First-principles data

Within r2SCAN molecular dynamics, the recoil ejection of F from the surface of Si(100)-(2×1), with one H on each dimer atom, then modified (H replaced by F: 0.8 per nm²) (kick along the outward normal to the F atom, which has 1 F-Si bond to the surface and is outermost, 1.18 nm² cell at 0 K) (remark: this method missed its lab check on differences between elements' cohesive energies) is found to have a threshold recoil energy of 6.64 eV and a ratio of the threshold recoil energy to the frozen-atom removal energy of 1.14.
Within r2SCAN molecular dynamics, the recoil ejection of H from the surface of Si0.5Ge0.5(100), with OH on each dimer's Si and H on its Ge, on alternate sides of the row (H recoil perpendicular to and away from the surface, outermost site, 1 H–O surface bond, cell area 1.22 nm², 0 K) (remark: not checked against measurements) is found to have a threshold recoil energy of 5.10 eV and a ratio of the threshold recoil energy to the frozen-atom removal energy of 1.15.
Within r2SCAN molecular dynamics, the recoil ejection of H3O from the surface of α-quartz SiO2(0001) with 9.7 geminal silanols per nm², then modified (added HCl: 4.2 per nm²) (kick along the outward normal to the group H3O as a whole, which has no covalent bonds to the surface and whose O is outermost, 1.44 nm² cell at 0 K) (remark: not checked against measurements; it's an ion on the surface but leaves neutral, so this includes moving an electron; the threshold for a recoil of one of its atoms alone could be quite different) is found to have a threshold recoil energy of 6.79 eV and a ratio of the threshold recoil energy to the frozen-atom removal energy of 1.05.
The recoil ejection of SiF from the surface of reorganized amorphous Si₃N₄ network with fluorine and NH present (1.16 nm² cell, 0 K, initial velocity along the outward normal given to the whole SiF unit, which is anchored by 3 Si-N bonds and whose Si sits 1.49 Å below the top atom) was studied in r2SCAN molecular dynamics (remark: not checked against measurements; a learned potential made the glass; the threshold for a recoil of one of its atoms alone could be quite different), where its threshold recoil energy equals 16.1 eV and its ratio of the threshold recoil energy to the frozen-atom removal energy equals 1.31.
The recoil ejection of Br from the surface of initially bare Cu(111), then modified (added Br: 6.1 per nm²) (kick along the outward normal to the Br atom, which has 3 Br-Cu bonds to the surface and is outermost, 0.66 nm² cell at 0 K) was studied in r2SCAN molecular dynamics (remark: this method missed its lab check on differences between elements' cohesive energies), where its threshold recoil energy equals 3.46 eV and its ratio of the threshold recoil energy to the frozen-atom removal energy equals 1.06.
The recoil ejection of Al from the surface of pristine Al(100) (kick 25° from the outward normal at a random open azimuth to the Al atom, which has 8 Al-Al bonds to the surface and is outermost, 1.27 nm² cell at 0 K) was studied in r2SCAN molecular dynamics (remark: this method missed its lab check on differences between elements' cohesive energies), where its threshold recoil energy equals 5.63 eV and its ratio of the threshold recoil energy to the frozen-atom removal energy equals 1.34.